Simulation summary

Q: What does r2SCAN meta-GGA give for Ni3Ge2 (space group P-6m2, hexagonal)?
A: The shear modulus of elasticity is 63 GPa and the modulus of elasticity in tension is 169 GPa.

Q: What does r2SCAN+U give for V2WO6 (space group P42/mnm, tetragonal)?
A: The shear modulus of elasticity is 100 GPa and the modulus of elasticity in tension is 261 GPa.

Task: estimate the r2SCAN+rVV10 result for CrMo7Te16 (space group P-6m2).
Answer: shear modulus of elasticity 27 GPa and modulus of elasticity in tension 66 GPa

Task: estimate the r2SCAN+U result for KFe3Ti3NbO12 (space group R3).
Answer: shear modulus of elasticity 92 GPa and modulus of elasticity in tension 238 GPa

Q: What does r2SCAN meta-GGA give for Zn2PdO3 (space group P-4m2, tetragonal)?
A: The shear modulus of elasticity is 36 GPa and the modulus of elasticity in tension is 100 GPa.

Q: What does r2SCAN meta-GGA give for RhPTe (space group P213)?
A: The shear modulus of elasticity is 94 GPa and the modulus of elasticity in tension is 231 GPa.

Q: What does r2SCAN meta-GGA give for ZnTeO4 (space group Cmmm, orthorhombic)?
A: The shear modulus of elasticity is 72 GPa and the modulus of elasticity in tension is 185 GPa.

Q: What does DFT (PBEsol) give for Sn4AsSe3 (space group R-3m, rhombohedral)?
A: The shear modulus of elasticity is 25 GPa and the modulus of elasticity in tension is 65 GPa.